Crystal & Space group & Theory & Result \\
\hline
rhombohedral Mg3Al3N5 & #160 & r²SCAN & hydrostatic piezoelectric charge coefficient 1.4 pC/N; minimum principal piezoelectric strain coefficient for a field along the polar axis -1.1 pC/N; largest shear component of the piezoelectric tensor dij 4.0 pC/N; maximum thickness-shear mode (TSM) coupling k² 1.9 % \\
tetragonal CaGeN2 & #122 & r²SCAN & hydrostatic piezoelectric charge coefficient 0.0 pC/N; largest shear component of the piezoelectric tensor dij 227.5 pC/N; maximum thickness-shear mode (TSM) coupling k² 40.8 %; clamped piezoelectric film sensing FoM 22.7 GV/m \\